Calculated properties

SnGe2Te2Se (space group P1) by PBEsol → SnGe2Te3–SnGe2Se3 mixing energy (Cm endmembers as reference) 8.644 meV per atom
triclinic Sn2Ge4TeSe5 (space group #1) by SevenNet-l3i5 (machine-learned potential) → SnGe2Te3–SnGe2Se3 mixing energy (Cm endmembers as reference) 2.848 meV per atom